Calculated properties

| compound | system | method | remark | result |
|---|---|---|---|---|
| perovskite BaSnO3 | (111) film at +2% biaxial strain, space group R-3c, pseudocubic axes a ≤ b ≤ c, single domain at 0 K and fixed strain | DFT-LDA | not checked against measurements; functionals give different space groups | permittivity between fields of ±1 MV/cm (normal to the film) 20.5; polarization induced by 1 MV/cm (normal to the film) 1.73 μC/cm²; energy density stored at 1 MV/cm (normal to the film) 0.86 J/cm³ |
| rock-salt MgO with 4 Be for Mg in 16 formula units | one quasi-random cell, (111) film at 0% biaxial strain, space group P1, pseudocubic axes a ≤ b ≤ c, single domain at 0 K and fixed strain | r2SCAN+rVV10 with PBEsol's Born charges and ε∞ | not checked against measurements; for one orientation of the dopants; r2SCAN+rVV10 misses the rise in permittivity seen in real (Be,Mg)O films | permittivity between fields of ±1 MV/cm (normal to the film) 9.06; polarization induced by 1 MV/cm (normal to the film) 0.71 μC/cm²; energy density stored at 1 MV/cm (normal to the film) 0.36 J/cm³ |
| rutile-based superlattice of TiO2 and HfO2 layered parallel to the (110) plane | alternating 2 and 2 cation planes, relaxed to zero stress, space group P-1, ideal rutile axes with a ≤ b, single-domain response at constant strain and 0 K | DFT-LDA | the same calculation in r2SCAN+rVV10 missed its lab check; undoped rutile TiO2 comes out much too soft | permittivity between fields of ±1 MV/cm (normal to the layers) 43.3; polarization induced by 1 MV/cm (normal to the layers) 3.75 μC/cm²; energy density stored at 1 MV/cm (normal to the layers) 1.87 J/cm³ |
| perovskite cell of 4 SrTiO3 units with 3 of its strontium atoms replaced by barium | most stable configuration found, fully relaxed, Pm symmetry, pseudocubic a ≤ b ≤ c, clamped single-domain values at 0 K | DFT-LDA | the same calculation in r2SCAN+rVV10 missed its lab check; a lower form of the perovskite cell exists; seems to include a switch that may be irreversible; the cell is polar, so this may be a frozen ferroelectric's response; omits the quantum motion that keeps real SrTiO3 non-polar | permittivity between fields of ±1 MV/cm (along a) 240; polarization induced by 1 MV/cm (along a, in the stiffer sense) 9.44 μC/cm²; energy density stored at 1 MV/cm (along a, in the stiffer sense) 3.89 J/cm³; polarization induced by 1 MV/cm (along a, in the softer sense) 32.81 μC/cm²; energy density stored at 1 MV/cm (along a, in the softer sense) 3.45 J/cm³ |
| perovskite SrTiO3 with 4 Ca for Sr in 8 formula units | one quasi-random cell, (001) film clamped to the lattice of SrRuO3, space group Pm, pseudocubic axes a ≤ b, single domain at 0 K and fixed strain | DFT-LDA | the same calculation in r2SCAN+rVV10 missed its lab check; the perovskite cell's tilts and polarity may come from its cation order; for one orientation of the dopants; the cell is polar, so this may be a frozen ferroelectric's response; omits the quantum motion that keeps real SrTiO3 non-polar | permittivity between fields of ±1 MV/cm (normal to the film) 81.1; polarization induced by 1 MV/cm (normal to the film) 7.09 μC/cm²; energy density stored at 1 MV/cm (normal to the film) 3.54 J/cm³ |
| Ca2TiO4 (Ruddlesden-Popper) | (001) film at -2% biaxial strain, space group Pbca, the ideal Ruddlesden-Popper cell's axes a ≤ b, single domain at 0 K and fixed strain | DFT-LDA | the same calculation in r2SCAN+rVV10 missed its lab check | permittivity between fields of ±1 MV/cm (normal to the film) 18.6; polarization induced by 1 MV/cm (normal to the film) 1.56 μC/cm²; energy density stored at 1 MV/cm (normal to the film) 0.78 J/cm³ |
| perovskite SrTiO3 with 1 La for Sr and 1 Al for Ti in 4 formula units | lowest arrangement found, (110) film at 0% biaxial strain, space group P1, pseudocubic axes a ≤ b, single domain at 0 K and fixed strain | DFT (PBEsol) | the same calculation in r2SCAN+rVV10 missed its lab check; for one orientation of the dopants; seems to include a switch that may be irreversible; the cell is polar, so this may be a frozen ferroelectric's response; omits the quantum motion that keeps real SrTiO3 non-polar | permittivity between fields of ±1 MV/cm (normal to the film) 144; polarization induced by 1 MV/cm (normal to the film, in the stiffer sense) 7.45 μC/cm²; energy density stored at 1 MV/cm (normal to the film, in the stiffer sense) 3.37 J/cm³ |
| perovskite cell of 4 SrTiO3 units with 1 of its titanium atoms replaced by zirconium | stress-free, space group P1, pseudocubic axes a ≤ b ≤ c, single domain at 0 K and fixed strain | r2SCAN+rVV10 with PBEsol's Born charges and ε∞ | this method missed its lab check; seems to include a switch that may be irreversible; the cell is polar, so this may be a frozen ferroelectric's response; its symmetry isn't settled; omits the quantum motion that keeps real SrTiO3 non-polar | permittivity between fields of ±1 MV/cm (along b) 163; polarization induced by 1 MV/cm (along b, in the stiffer sense) 8.01 μC/cm²; energy density stored at 1 MV/cm (along b, in the stiffer sense) 3.42 J/cm³; polarization induced by 1 MV/cm (along b, in the softer sense) 20.62 μC/cm²; energy density stored at 1 MV/cm (along b, in the softer sense) 3.85 J/cm³ |
| Hf-substituted anatase TiO2 (1 Hf on Ti sites per 8 formula units) | (001) film at +2% biaxial strain, space group P2, the ideal anatase cell's axes a ≤ b, single domain at 0 K and fixed strain | DFT (PBEsol) | the same calculation in r2SCAN+rVV10 missed its lab check; the cell is polar, so this may be a frozen ferroelectric's response | permittivity between fields of ±1 MV/cm (normal to the film) 34.7; polarization induced by 1 MV/cm (normal to the film) 2.98 μC/cm²; energy density stored at 1 MV/cm (normal to the film) 1.50 J/cm³ |
| anatase TiO2 supercell of 8 formula units with 1 Sc and 1 V substituting for Ti | lowest in energy of the arrangements tried, relaxed to σij = 0, P-42m space group, ideal anatase frame with a ≤ b, one domain, fixed-strain response at 0 K | DFT (PBEsol) | the same calculation in r2SCAN+rVV10 missed its lab check | permittivity between fields of ±1 MV/cm (along b) 61.2; polarization induced by 1 MV/cm (along b) 5.33 μC/cm²; energy density stored at 1 MV/cm (along b) 2.64 J/cm³ |
| TiO2 in the rutile structure | (111) film strained 50% of the way to the lattice of SnO2, space group Cc, the ideal rutile cell's axes a ≤ b, single domain at 0 K and fixed strain | DFT-LDA | the same calculation in r2SCAN+rVV10 missed its lab check; the cell is polar, so this may be a frozen ferroelectric's response; undoped rutile TiO2 comes out much too soft | permittivity between fields of ±1 MV/cm (normal to the film) 246; polarization induced by 1 MV/cm (normal to the film, in the stiffer sense) 21.33 μC/cm²; energy density stored at 1 MV/cm (normal to the film, in the stiffer sense) 9.69 J/cm³ |
| anatase TiO2 with 1 Mg for Ti and 1 O vacancy in 12 formula units | lowest arrangement found, stress-free, space group P1, the ideal anatase cell's axes a ≤ b, single domain at 0 K and fixed strain | DFT-LDA | the same calculation in r2SCAN+rVV10 missed its lab check | permittivity between fields of ±1 MV/cm (along a) 38.6; polarization induced by 1 MV/cm (along a, in the stiffer sense) 3.29 μC/cm²; energy density stored at 1 MV/cm (along a, in the stiffer sense) 1.64 J/cm³; polarization induced by 1 MV/cm (along a, in the softer sense) 3.36 μC/cm²; energy density stored at 1 MV/cm (along a, in the softer sense) 1.69 J/cm³ |
| rutile TiO2 supercell (8 formula units) with 1 Si substituting for Ti | coherent epitaxial (101) film on IrO2 substrate, space group P-1, parent rutile axes, single-domain state at 0 K, strain held fixed | DFT-LDA | the same calculation in r2SCAN+rVV10 missed its lab check; undoped rutile TiO2 comes out much too soft | permittivity between fields of ±1 MV/cm (normal to the film) 110; polarization induced by 1 MV/cm (normal to the film) 9.69 μC/cm²; energy density stored at 1 MV/cm (normal to the film) 4.74 J/cm³ |
| perovskite PbTiO3 | stress-free, space group P4mm, pseudocubic axes a ≤ b ≤ c, single domain at 0 K and fixed strain | DFT-LDA | the same calculation in r2SCAN+rVV10 missed its lab check; functionals give different forms of the perovskite cell; the cell is polar, so this may be a frozen ferroelectric's response | permittivity between fields of ±1 MV/cm (along b) 165; polarization induced by 1 MV/cm (along b) 14.53 μC/cm²; energy density stored at 1 MV/cm (along b) 7.08 J/cm³ |
| SrTiO3 (perovskite, 8 f.u.) with 1 Ga-for-Ti and 1 Ta-for-Ti substitutions | lowest arrangement found, stress-free, space group R-3, pseudocubic axes a ≤ b ≤ c, single domain at 0 K and fixed strain | DFT-LDA | the same calculation in r2SCAN+rVV10 missed its lab check; functionals disagree on whether it's polar; omits the quantum motion that keeps real SrTiO3 non-polar | permittivity between fields of ±1 MV/cm (along c) 150; polarization induced by 1 MV/cm (along c) 13.19 μC/cm²; energy density stored at 1 MV/cm (along c) 4.48 J/cm³ |
| perovskite CaTiO3 with 2 Al for Ti and 1 O vacancy in 8 formula units | lowest arrangement found, stress-free, space group P1, pseudocubic axes a ≤ b ≤ c, single domain at 0 K and fixed strain | DFT (PBEsol) | the same calculation in r2SCAN+rVV10 missed its lab check; seems to include a switch that may be irreversible; the cell is polar, so this may be a frozen ferroelectric's response; r2SCAN+rVV10 overestimates undoped CaTiO3's permittivity | permittivity between fields of ±1 MV/cm (along c) 162; polarization induced by 1 MV/cm (along c, in the stiffer sense) 9.92 μC/cm²; energy density stored at 1 MV/cm (along c, in the stiffer sense) 4.10 J/cm³; polarization induced by 1 MV/cm (along c, in the softer sense) 18.62 μC/cm²; energy density stored at 1 MV/cm (along c, in the softer sense) 5.82 J/cm³ |
| (La, W) co-doped rutile TiO2 with 2 La and 1 W on Ti sites in 8 formula units | lowest-energy configuration found, relaxed to zero stress, space group P1, ideal rutile axes with a ≤ b, single domain at 0 K and constant strain | r2SCAN+rVV10 with PBEsol's Born charges and ε∞ | this method missed its lab check; the rutile cell is partly reconstructed; undoped rutile TiO2 comes out much too soft | permittivity between fields of ±1 MV/cm (along b) 30.4; polarization induced by 1 MV/cm (along b, in the stiffer sense) 2.60 μC/cm²; energy density stored at 1 MV/cm (along b, in the stiffer sense) 1.29 J/cm³; polarization induced by 1 MV/cm (along b, in the softer sense) 2.60 μC/cm²; energy density stored at 1 MV/cm (along b, in the softer sense) 1.30 J/cm³ |
| rutile TiO2 with 3 Sc substituting for Ti and 1 Sc interstitial per 16 formula units | lowest-energy configuration found, relaxed to zero stress, space group P1, ideal rutile axes with a ≤ b, single domain at 0 K and constant strain | r2SCAN+rVV10 with PBEsol's Born charges and ε∞ | this method missed its lab check; the rutile cell can't hold a distortion that may lower it; undoped rutile TiO2 comes out much too soft | permittivity between fields of ±1 MV/cm (along c) 57.5; polarization induced by 1 MV/cm (along c, in the stiffer sense) 4.94 μC/cm²; energy density stored at 1 MV/cm (along c, in the stiffer sense) 2.46 J/cm³; polarization induced by 1 MV/cm (along c, in the softer sense) 5.06 μC/cm²; energy density stored at 1 MV/cm (along c, in the softer sense) 2.54 J/cm³ |
| Sr3Ti2O7 (Ruddlesden-Popper) | (001) film clamped to the lattice of SrVO3, space group Ccce, the ideal Ruddlesden-Popper cell's axes a ≤ b, single domain at 0 K and fixed strain | DFT (PBEsol) | the same calculation in r2SCAN+rVV10 missed its lab check | permittivity between fields of ±1 MV/cm (normal to the film) 35.8; polarization induced by 1 MV/cm (normal to the film) 3.08 μC/cm²; energy density stored at 1 MV/cm (normal to the film) 1.54 J/cm³ |
| anatase TiO2 | (112) film at +1% biaxial strain, space group C2/c, the ideal anatase cell's axes a ≤ b, single domain at 0 K and fixed strain | DFT-LDA | the same calculation in r2SCAN+rVV10 missed its lab check | permittivity between fields of ±1 MV/cm (normal to the film) 44.9; polarization induced by 1 MV/cm (normal to the film) 3.89 μC/cm²; energy density stored at 1 MV/cm (normal to the film) 1.94 J/cm³ |
| rutile cell of 8 TiO2 formula units with 2 Ti replaced with Y and 1 O atom removed | lowest-energy configuration found, (110) film coherently strained to IrO2, space group Cm, ideal rutile axes with a ≤ b, single domain at 0 K and constant strain | r2SCAN+rVV10 with PBEsol's Born charges and ε∞ | this method missed its lab check; the rutile cell is partly reconstructed; functionals disagree on how polar it is; for one orientation of the dopants; the cell is polar, so this may be a frozen ferroelectric's response; undoped rutile TiO2 comes out much too soft | permittivity between fields of ±1 MV/cm (normal to the film) 15.9; polarization induced by 1 MV/cm (normal to the film, in the stiffer sense) 1.31 μC/cm²; energy density stored at 1 MV/cm (normal to the film, in the stiffer sense) 0.66 J/cm³ |
| (Er, Ta) co-doped anatase TiO2 (1 Er_Ti + 1 Ta_Ti in 8 f.u.) | stress-free P1 cell, most stable atomic arrangement found, axes from the ideal anatase lattice (a ≤ b), evaluated for a single domain at 0 K with strain clamped | DFT-LDA | the same calculation in r2SCAN+rVV10 missed its lab check; the cell is polar, so this may be a frozen ferroelectric's response | permittivity between fields of ±1 MV/cm (along b) 78.7; polarization induced by 1 MV/cm (along b, in the stiffer sense) 6.79 μC/cm²; energy density stored at 1 MV/cm (along b, in the stiffer sense) 2.84 J/cm³; polarization induced by 1 MV/cm (along b, in the softer sense) 6.97 μC/cm²; energy density stored at 1 MV/cm (along b, in the softer sense) 2.89 J/cm³ |
| anatase TiO2 supercell of 8 formula units with 1 Er substituting for Ti and 1 F for O | stress-free monoclinic cell (Cm), most stable ordering examined, axes of the anatase prototype with a ≤ b, constant-strain values for one domain at 0 K | DFT-LDA | the same calculation in r2SCAN+rVV10 missed its lab check; functionals disagree on whether it's polar; the cell is polar, so this may be a frozen ferroelectric's response | permittivity between fields of ±1 MV/cm (along b) 78.2; polarization induced by 1 MV/cm (along b) 6.83 μC/cm²; energy density stored at 1 MV/cm (along b) 3.24 J/cm³ |
| SrZrO3 perovskite | biaxially strained (110) film, ε = +2%, Pnma structure, apc ≤ bpc, single domain, clamped (constant strain), T = 0 K | DFT (PBEsol) | not checked against measurements | permittivity between fields of ±1 MV/cm (normal to the film) 36.6; polarization induced by 1 MV/cm (normal to the film) 3.16 μC/cm²; energy density stored at 1 MV/cm (normal to the film) 1.58 J/cm³ |
| (001)-oriented SrTiO3/SrHfO3 perovskite superlattice | 1 and 1 cation planes in turn, stress-free, space group Pc, pseudocubic axes a ≤ b, single domain at 0 K and fixed strain | r2SCAN+rVV10 with PBEsol's Born charges and ε∞ | this method missed its lab check; the cell is polar, so this may be a frozen ferroelectric's response; its symmetry isn't settled; omits the quantum motion that keeps real SrTiO3 non-polar | permittivity between fields of ±1 MV/cm (normal to the layers) 43.1; polarization induced by 1 MV/cm (normal to the layers, in the stiffer sense) 3.69 μC/cm²; energy density stored at 1 MV/cm (normal to the layers, in the stiffer sense) 1.85 J/cm³; polarization induced by 1 MV/cm (normal to the layers, in the softer sense) 3.77 μC/cm²; energy density stored at 1 MV/cm (normal to the layers, in the softer sense) 1.88 J/cm³ |
| rutile TiO2 with 1 Ti replaced by Nd and 1 O by F in a supercell of 8 formula units | lowest-energy configuration found, relaxed to zero stress, space group P1, ideal rutile axes with a ≤ b, single domain at 0 K and constant strain | DFT (PBEsol) | the same calculation in r2SCAN+rVV10 missed its lab check; the rutile cell is partly reconstructed; the cell is polar, so this may be a frozen ferroelectric's response; undoped rutile TiO2 comes out much too soft | permittivity between fields of ±1 MV/cm (along c) 47.4; polarization induced by 1 MV/cm (along c, in the stiffer sense) 4.07 μC/cm²; energy density stored at 1 MV/cm (along c, in the stiffer sense) 2.02 J/cm³; polarization induced by 1 MV/cm (along c, in the softer sense) 4.14 μC/cm²; energy density stored at 1 MV/cm (along c, in the softer sense) 2.07 J/cm³ |
| Sr2TiO4 (Ruddlesden-Popper) | (001) film at -3% biaxial strain, space group Cmce, the ideal Ruddlesden-Popper cell's axes a ≤ b, single domain at 0 K and fixed strain | DFT-LDA | the same calculation in r2SCAN+rVV10 missed its lab check | permittivity between fields of ±1 MV/cm (normal to the film) 22.2; polarization induced by 1 MV/cm (normal to the film) 1.88 μC/cm²; energy density stored at 1 MV/cm (normal to the film) 0.94 J/cm³ |
| rutile TiO2 with 4 interstitial H and 1 Ti vacancy in 8 formula units | lowest arrangement found, stress-free, space group P1, the ideal rutile cell's axes a ≤ b, single domain at 0 K and fixed strain | DFT-LDA | the same calculation in r2SCAN+rVV10 missed its lab check; undoped rutile TiO2 comes out much too soft | permittivity between fields of ±1 MV/cm (along b) 84.2; polarization induced by 1 MV/cm (along b, in the stiffer sense) 6.49 μC/cm²; energy density stored at 1 MV/cm (along b, in the stiffer sense) 3.11 J/cm³; polarization induced by 1 MV/cm (along b, in the softer sense) 8.24 μC/cm²; energy density stored at 1 MV/cm (along b, in the softer sense) 4.23 J/cm³ |
| SrTiO3 perovskite | (110) film at -1% biaxial strain, space group Imm2, pseudocubic axes a ≤ b, single domain at 0 K and fixed strain | r2SCAN+rVV10 with PBEsol's Born charges and ε∞ | this method missed its lab check; functionals disagree on whether it's polar; seems to include a switch that may be irreversible; the cell is polar, so this may be a frozen ferroelectric's response; omits the quantum motion that keeps real SrTiO3 non-polar | permittivity between fields of ±1 MV/cm (normal to the film) 253; polarization induced by 1 MV/cm (normal to the film, in the stiffer sense) 16.10 μC/cm²; energy density stored at 1 MV/cm (normal to the film, in the stiffer sense) 5.55 J/cm³ |
| SrTiO3 (perovskite, 4 f.u.) with 1 La-for-Sr and 1 Li-for-Sr substitutions | single-domain Cm phase, lowest-energy configuration sampled, clamped at its stress-free lattice, 0 K, pseudocubic axes ordered a ≤ b ≤ c | DFT (PBEsol) | the same calculation in r2SCAN+rVV10 missed its lab check; the cell is polar, so this may be a frozen ferroelectric's response; omits the quantum motion that keeps real SrTiO3 non-polar | permittivity between fields of ±1 MV/cm (along a) 85.6; polarization induced by 1 MV/cm (along a) 7.49 μC/cm²; energy density stored at 1 MV/cm (along a) 3.64 J/cm³ |
| anatase TiO2 with 4 Ga for Ti and 4 Sb for Ti in 8 formula units | lowest arrangement found, stress-free, space group P2/c, the ideal anatase cell's axes a ≤ b, single domain at 0 K and fixed strain | r2SCAN+rVV10 with PBEsol's Born charges and ε∞ | this method missed its lab check | permittivity between fields of ±1 MV/cm (along b) 11.2; polarization induced by 1 MV/cm (along b) 0.90 μC/cm²; energy density stored at 1 MV/cm (along b) 0.45 J/cm³ |
| rocksalt SrO/BaO (110) superlattice | 2 and 2 cation planes in turn, stress-free, space group Pmmn, pseudocubic axes a ≤ b, single domain at 0 K and fixed strain | DFT-LDA | not checked against measurements | permittivity between fields of ±1 MV/cm (normal to the layers) 32.2; polarization induced by 1 MV/cm (normal to the layers) 2.76 μC/cm²; energy density stored at 1 MV/cm (normal to the layers) 1.38 J/cm³ |